Calculated properties

Task: estimate the HSE06 ΔSCF on r2SCAN+rVV10 geometries result for a surface Ga atom (bonded to 3 O, and to Cl of the adsorbate; 1.3 Å below the adsorbate-free surface's top heavy atom) beside reacted Si2Cl6 (split into Cl5Si2 (on O) and Cl (on Ga)) on amorphous InGaZnO4 with 6.9 OH per nm² (coverage 0.86 per nm²) (remark: its lab check passed, but had no case like this; one small patch, and a learned potential made the glass; the surface is metastable, as it has a lower form; its calibration, in a metal, may not carry over; other products may be lower).
Answer: core-level Ga 2p3/2 binding energy (from the vacuum level of the adsorbate-free surface, calibrated to one measured line) 1122.60 eV